At the DFT-HSE06 level, SrMgSbCl in P6₃mc, no. 186 shows a valence band complexity factor N_v*K* from HSE06 of 1.8, a HSE06 hole effective mass along the lightest direction of 0.29 m0, a m_h* in the heaviest direction (HSE06) of 4.16 m0, a smallest HSE06 direct gap between the top two valence bands near the band edge of 0.00 eV, an assured hole complexity factor calculated with the HSE06 hybrid functional of 1.8 and an assured hole density-of-states effective mass (HSE06) of 0.61 m0.